Calculated properties

At the transition-state theory on rev-vdW-DF2//r²SCAN+rVV10 level, the reaction HfCp(NMe2)3 → C11H22HfN3* + H* (by C-H scission; HfCp(NMe2)3 = (cyclopentadienyl)tris(dimethylamido)hafnium) at a full inhibitor layer of methanethiol (bound by MeSH → CH3S* + ½ H2; 8.1 per nm²) on bare W(110) surface (lateral cell area 1.48 nm², under 10 Pa of gas) (remark: not checked against measurements; a product has no bond to the surface, and might desorb; with estimated vibrations) shows a log10 of the rate constant of the reverse reaction in s⁻¹ at 250 °C of -3.5.
At the LAK on r²SCAN geometries level, an In atom (bonded to 6 O; 3.60 Å from the defect) at an O vacancy (charge +2; the missing O was bonded to 3 In; nearest metals In at 2.2 Å, In at 2.4 Å, In at 2.6 Å, In at 3.2 Å and In at 3.6 Å) in amorphous In2O3 (remark: such values missed their lab check, which had only other elements; a learned potential made the glass) shows a ¹¹⁵In quadrupole coupling C_Q (eQV_zz/h) of 215 MHz.